DFT results

periclase (MgO), N–Na defect pair (NO–NaMg), charge +1, spin 1/2, about Cs symmetry, nucleus: Mg with 5 O at 1.92 to 2.17 Å and 1 N at 1.96 Å, 1.96 Å from the atom with the most spin by r2SCAN on HSE06 geometries (remark: this charge is never the stable one) → ²⁵Mg nuclear quadrupole coupling constant 12.8 MHz, atomic spin population (Voronoi partitioning) -0.004 electrons
w-AlN, Li–Mg defect pair (LiAl–MgAl), charge 0, spin 3/2, about Cs symmetry, nucleus: Mg with 4 N at 2.00 to 2.08 Å, part of the defect, 2.08 Å from the atom with the most spin by PBEsol on HSE06 geometries → ²⁵Mg nuclear quadrupole coupling constant 9.63 MHz, atomic spin population (Voronoi partitioning) 0.013 electrons
C [Fd-3m, cubic], Mg–Sn defect pair (MgC–SnC), charge -1, spin 1/2, about C1 symmetry, nucleus: Mg with 9 C at 1.82 to 2.07 Å and 1 Sn at 2.30 Å, part of the defect, 1.82 Å from the atom with the most spin by HSE06 (remark: the sign means little, as η is near 1) → ²⁵Mg nuclear quadrupole coupling constant -10.7 MHz, asymmetry of the EFG tensor 0.99
alpha-quartz GeO2 [P3121], Mg on Ge's site, charge +1, spin 3/2, about C2 symmetry, nucleus: Mg with 4 O at 1.90 to 1.97 Å, part of the defect, 1.97 Å from the atom with the most spin by r2SCAN on HSE06 geometries (remark: a lower, rearranged state exists; the ground state is unsure) → ²⁵Mg nuclear quadrupole coupling constant 7.05 MHz, atomic spin population (Voronoi partitioning) -0.014 electrons
zinc blende BN, Mg–Mg defect pair (MgB–MgB), charge -1, spin 1/2, about C2v symmetry, nucleus: Mg with 4 N at 1.82 to 1.86 Å, part of the defect, 1.86 Å from the atom with the most spin, mean of 2 alike by PBEsol on HSE06 geometries → ²⁵Mg nuclear quadrupole coupling constant 15.1 MHz, atomic spin population (Voronoi partitioning) 0.016 electrons
HfZrO$_4$ [Pc, monoclinic], Mg–H defect pair ($\mathrm{Mg_{Hf}}$–$\mathrm{H_{i}}$), polar orthorhombic phase, Hf and Zr in alternate (001) planes, charge 0, spin 1/2, about C1 symmetry, nucleus: Mg with 7 O at 2.06 to 2.36 Å and 1 H at 2.14 Å, part of the defect, 2.1 Å from the atom with the most spin by PBEsol on HSE06 geometries (remark: this charge is never the stable one) → ²⁵Mg nuclear quadrupole coupling constant 6.98 MHz, atomic spin population (Voronoi partitioning) -0.004 electrons
sapphire (Al$_2$O$_3$), Mg–Mg defect pair (MgAl–MgAl), charge +1, spin 3/2, about C1 symmetry, nucleus: Mg with 6 O at 1.94 to 2.18 Å, part of the defect, 1.99 Å from the atom with the most spin by PBEsol on HSE06 geometries (remark: the ground state is unsure) → ²⁵Mg nuclear quadrupole coupling constant 7.63 MHz, atomic spin population (Voronoi partitioning) 0.005 electrons
bixbyite In2O3 [Ia-3], Mg on In's site next to N on O's site, charge +2, spin 1, on the In site with 6 O at a mean 2.19 Å, about C1 symmetry, nucleus: Mg with 5 O at 1.99 to 2.16 Å and 1 N at 2.33 Å, part of the defect, 2.33 Å from the atom with the most spin by HSE06 → ²⁵Mg nuclear quadrupole coupling constant 18.5 MHz, asymmetry of the EFG tensor 0.38, atomic spin population (Voronoi partitioning) 0.008 electrons, site-projected net spin of s character (PAW sphere) -0.002 electrons, p-projected spin magnetization within the atom's PAW sphere -0.001 electrons, N$_d$↑ − N$_d$↓ in the atom's PAW sphere 0.002 electrons